Calculated properties

r2SCAN+rVV10 run on Na3SrEu2Sb2As (Amm2) finished: centroid of the occupied Sb 5p PDOS (EF = 0) = -2.30 eV, 4s orbital population per As atom (occupied states) = 1.7, centroid of the occupied As 4s PDOS (EF = 0) = -10.49 eV, 4p orbital population per As atom (occupied states) = 4.5, centroid of the occupied As 4p PDOS (EF = 0) = -2.36 eV